Simulation summary

crystal & space group & case & theory & result \\
\hline
cubic GaN & - & biaxially strained by +2.4% in the (001) plane, cell otherwise fixed & GFN1-xTB (tight binding) & energy relative to the unstrained cell 9.682 meV/atom; mean in-plane stress, positive in tension 4.720 GPa \\
LaSbTe & P4/nmm & under biaxial strain of +1.6% in the (110) plane & PBE & energy relative to the unstrained cell 6.139 meV/atom; mean in-plane stress, positive in tension 1.863 GPa \\
cubic SrTiO3 & Pm-3m & -0.75% biaxial strain in the (111) plane & PBEsol & energy relative to the unstrained cell 1.736 meV/atom; mean in-plane stress, positive in tension -2.876 GPa \\
Mg2AuIn & Pmm2 & +2% biaxial strain in the (010) plane & PET-OMat-S (machine-learned potential) & energy relative to the unstrained cell 4.091 meV/atom; mean in-plane stress, positive in tension 1.453 GPa \\
Mn2GeMoO7 & Cm & biaxially strained by -3% in the (001) plane, cell otherwise fixed & PET-OMat-S (machine-learned potential) & energy relative to the unstrained cell 19.08 meV/atom; mean in-plane stress, positive in tension -7.859 GPa \\
PbSiO3 & Pm-3m & under biaxial strain of -1.6% in the (111) plane & PET-OMat-S (machine-learned potential) & energy relative to the unstrained cell 9.151 meV/atom; mean in-plane stress, positive in tension -8.913 GPa \\
Ca2Hg3Ge & R-3m & under uniaxial strain of +1% in the [11-20] direction & PET-OMat-S (machine-learned potential) & energy relative to the unstrained cell 0.255 meV/atom; uniaxial stress, positive in tension 0.331 GPa \\
Sr2TiNbO6 & P4/mmm & under biaxial strain of -0.8% in the (110) plane & MACE-MPA-0 (machine-learned potential) & energy relative to the unstrained cell 1.618 meV/atom; mean in-plane stress, positive in tension -2.527 GPa \\